{"formula": "RuAl", "sg": "#221", "case": "slip by 1/2[1-11] on the (110) plane, 2% in-plane biaxial tension (strain)", "xc": "PBEsol on r2SCAN geometries", "remark": "not checked against measurements", "γ_us (normal relaxation only) [mJ/m²]": 1069, "generalized stacking fault energy (GSFE) at the end of the slip path, relaxed only normal to the fault plane [mJ/m²]": 748}
{"formula": "MoSi2", "sg": "#139", "case": "slip by 1/2[1-11] on the (110) plane, interplanar spacing at the slip plane 2.20 Å, 3% compressive strain normal to the slip plane, work against the constant normal stress included", "xc": "RPBE on r2SCAN geometries", "remark": "not checked against measurements", "γ_usf, relaxed parallel as well as perpendicular to the slip plane [mJ/m²]": 2081}
{"formula": "ZrSi2", "sg": "#63", "case": "[100](001) slip, cut between planes with d = 1.83 Å, axes chosen so that b > a > c", "xc": "DFT (r2SCAN)", "remark": "not checked against measurements", "γ_usf, relaxed parallel as well as perpendicular to the slip plane [mJ/m²]": 1368, "normalized displacement at the GSFE curve maximum, with sideways relaxation also allowed": 0.36}
{"formula": "ZrB2", "sg": "#191", "case": "[0001](11-20) slip, slip between atomic layers separated by 1.58 Å", "xc": "PBEsol on r2SCAN geometries", "remark": "not checked against measurements", "γ_usf, relaxed parallel as well as perpendicular to the slip plane [mJ/m²]": 3576}
{"formula": "CuAl2", "sg": "I4/mcm", "case": "slip by [001] on (110), between atomic planes 1.35 Å apart", "xc": "RPBE on r2SCAN geometries", "remark": "not checked against measurements", "γ_us (normal relaxation only) [mJ/m²]": 621}
{"formula": "GaP", "sg": "#216", "case": "slip by 1/2[1-10] on the (111) plane, shuffle plane, p-type with a carrier density of 10×10²⁰ cm⁻³", "xc": "PBEsol on r2SCAN geometries", "remark": "not checked against measurements", "γ_usf, relaxed parallel as well as perpendicular to the slip plane [mJ/m²]": 1229}
{"formula": "Rh", "sg": "#225", "case": "slip by 1/6[11-2] on the (111) plane", "xc": "PBEsol on r2SCAN geometries", "remark": "not checked against measurements", "γ_us (normal relaxation only) [mJ/m²]": 526, "generalized stacking fault energy (GSFE) at the end of the slip path, relaxed only normal to the fault plane [mJ/m²]": 223}
{"formula": "NiSi2", "sg": "#225", "case": "slip by 1/2[1-10] on the (111) plane, interplanar spacing at the slip plane 1.55 Å, 3% compressive strain normal to the slip plane, work against the constant normal stress included", "xc": "LDA on r2SCAN geometries", "remark": "not checked against measurements", "γ_usf, relaxed parallel as well as perpendicular to the slip plane [mJ/m²]": 1215}
{"formula": "Au", "sg": "#225", "case": "slip by 1/2[1-10] on the (111) plane", "xc": "RPBE on r2SCAN geometries", "remark": "not checked against measurements", "γ_us (normal relaxation only) [mJ/m²]": 197}
{"formula": "InAs", "sg": "#216", "case": "slip by 1/2[1-10] on the (111) plane, shuffle set, free-electron concentration of 10×10²⁰ cm⁻³", "xc": "DFT (r2SCAN)", "remark": "not checked against measurements", "γ_usf, relaxed parallel as well as perpendicular to the slip plane [mJ/m²]": 559, "normalized displacement at the GSFE curve maximum, with sideways relaxation also allowed": 0.5}
{"formula": "Hf", "sg": "#194", "case": "slip by 1/3[-12-10] on the (10-10) plane", "xc": "RPBE on r2SCAN geometries", "remark": "not checked against measurements", "γ_us (normal relaxation only) [mJ/m²]": 375}
{"formula": "GaAs", "sg": "#216", "case": "slip by 1/2[1-10] on the (111) plane, cut between bilayers, i.e. shuffle set", "xc": "HSE06 on r2SCAN geometries", "remark": "not checked against measurements; the cell has little or no gap", "γ_usf, relaxed parallel as well as perpendicular to the slip plane [mJ/m²]": 1251}
{"formula": "Ge", "sg": "Fd-3m", "case": "slip by 1/6[11-2] on (111), in the glide set, with 10×10²⁰ free electrons per cm³", "xc": "DFT (r2SCAN)", "remark": "not checked against measurements", "γ_us (normal relaxation only) [mJ/m²]": 1687, "normalized displacement at the GSFE curve maximum, with atoms relaxed only normal to the fault plane": 0.5, "peak restoring shear stress from the GSFE curve, normal-only relaxation [GPa]": 23.86, "generalized stacking fault energy (GSFE) at the end of the slip path, relaxed only normal to the fault plane [mJ/m²]": 66.5}
{"formula": "ZnTe", "sg": "F-43m", "case": "slip by 1/6[11-2] on (111), in the glide set, beside an intrinsic fault, as in twinning", "xc": "PBEsol on r2SCAN geometries", "remark": "not checked against measurements", "γ_us (normal relaxation only, referenced to perfect crystal) [mJ/m²]": 671, "γ at the end point of the slip curve, zero at the perfect crystal, atoms relaxed only perpendicular to the slip plane [mJ/m²]": 22.9}
{"formula": "BN", "sg": "#216", "case": "slip by 1/6[11-2] on the (111) plane, glide set, p-type, free carriers 10×10²⁰ /cm³", "xc": "DFT (r2SCAN)", "remark": "not checked against measurements", "γ_us (normal relaxation only) [mJ/m²]": 3094, "normalized displacement at the GSFE curve maximum, with atoms relaxed only normal to the fault plane": 0.5, "peak restoring shear stress from the GSFE curve, normal-only relaxation [GPa]": 65.56, "generalized stacking fault energy (GSFE) at the end of the slip path, relaxed only normal to the fault plane [mJ/m²]": 203}
{"formula": "GaN", "sg": "#186", "case": "slip by 1/3[1-100] on the (0001) plane, glide set, ε_zz = −3% with z normal to the slip plane, energies as enthalpies at the resulting constant σ_zz", "xc": "DFT (r2SCAN)", "remark": "not checked against measurements", "γ_us (normal relaxation only) [mJ/m²]": 2146, "normalized displacement at the GSFE curve maximum, with atoms relaxed only normal to the fault plane": 0.5, "peak restoring shear stress from the GSFE curve, normal-only relaxation [GPa]": 37.28, "generalized stacking fault energy (GSFE) at the end of the slip path, relaxed only normal to the fault plane [mJ/m²]": 66.6}
{"formula": "Si", "sg": "#227", "case": "slip by 1/6[11-2] on the (111) plane, glide set, ε_zz = −3% with z normal to the slip plane, energies as enthalpies at the resulting constant σ_zz", "xc": "HSE06 on r2SCAN geometries", "remark": "not checked against measurements", "γ_us (normal relaxation only) [mJ/m²]": 2147, "generalized stacking fault energy (GSFE) at the end of the slip path, relaxed only normal to the fault plane [mJ/m²]": 77.0}
{"formula": "ZnS", "sg": "#216", "case": "slip by 1/2[1-10] on the (111) plane, shuffle plane, p-type with a carrier density of 10×10²⁰ cm⁻³", "xc": "HSE06 on r2SCAN geometries", "remark": "not checked against measurements", "γ_usf, relaxed parallel as well as perpendicular to the slip plane [mJ/m²]": 814}
{"formula": "Ta", "sg": "#229", "case": "slip by 1/2[1-11] on the (110) plane", "xc": "PBEsol on r2SCAN geometries", "remark": "not checked against measurements", "γ_us (normal relaxation only) [mJ/m²]": 763}
{"formula": "AlSb", "sg": "F-43m", "case": "slip by 1/2[1-10] on (111), in the shuffle set, under 2% tensile biaxial strain in the plane", "xc": "HSE06 on r2SCAN geometries", "remark": "not checked against measurements", "γ_us (normal relaxation only) [mJ/m²]": 1065}
{"formula": "CaF2", "sg": "#225", "case": "slip by 1/2[1-10] on the (111) plane, slip between atomic layers separated by 1.57 Å", "xc": "HSE06 on r2SCAN geometries", "remark": "not checked against measurements", "γ_us (normal relaxation only) [mJ/m²]": 796}
{"formula": "Cu3Ge", "sg": "Pmmn", "case": "slip by [100] on (010), between atomic planes 2.08 Å apart, axes b < c < a", "xc": "DFT (r2SCAN)", "remark": "not checked against measurements", "γ_usf, relaxed parallel as well as perpendicular to the slip plane [mJ/m²]": 444, "normalized displacement at the GSFE curve maximum, with sideways relaxation also allowed": 0.38}
{"formula": "HfB2", "sg": "#191", "case": "slip by 1/3[2-1-10] on the (01-11) plane, slip between atomic layers separated by 1.43 Å", "xc": "PBEsol on r2SCAN geometries", "remark": "not checked against measurements", "γ_us (normal relaxation only) [mJ/m²]": 4377}
{"formula": "AlAs", "sg": "#216", "case": "slip by 1/2[1-10] on the (111) plane, shuffle set, free-electron concentration of 10×10²⁰ cm⁻³", "xc": "PBEsol on r2SCAN geometries", "remark": "not checked against measurements", "γ_usf, relaxed parallel as well as perpendicular to the slip plane [mJ/m²]": 755}